DFT results

crystal & space group & case & method & calculated band gap Eg [eV] & measured \\
\hline
ferroelectric TaLiO3 & - & - & DFT-HSE06 & 5.3 & band gap = 4.7 eV \\
high tridymite (SiO2) & - & - & PBE0@PBE & 7.8 & SiO2 (phase not stated): band gap = 9.0 eV (300 K) \\
SnMg4GeSi2N8 & P1 & uniaxially strained by -2% along [001] & HSE06+D3(BJ) & 4.1 & - \\
Mg3In2N4 & C2/c & - & HSE06@PBE & 1.1 & - \\
Y2ScInN4 & C2/m & -1% biaxial strain in the (100) plane & DFT (LDA) & 0.9 & - \\
Al5CuAg4 & P-6m2 & - & r²SCAN+rVV10 & 0.0 & - \\
BiHf3 & P63/mmc & keeping the Ti3Bi lattice & DFT-r2SCAN & 0.0 & - \\
Bi5SbSe4Te5 & P3m1 & - & HSE06@PBE & 0.7 & - \\
ordered Ge0.2Si0.8C & Cm & +4.5% isotropic strain within the (100) plane & DFT-r2SCAN & 0.0 & - \\
SnO & Pmn21 & - & LAK & 1.7 & SnO (P4/nmm): band gap = 0.7 eV (indirect, optical absorption) \\
InScSi2O7 & C2 & - & r²SCANh & 5.2 & - \\
Al2GaPAs2 & P3m1 & +2.25% isotropic strain within the (0001) plane & HSE06@PBE & 1.4 & - \\